Compound & Symmetry & System & Functional & Calculated smallest direct gap [eV] \\
\hline
strontium magnesium bromide (Sr$_2$MgBr$_6$) & C2/m & - & HSE06+D3(BJ) & 4.516 \\
PbGe4O9 & C2 & +2.4% uniaxial strain along [100] & r2SCAN meta-GGA & 4.409 \\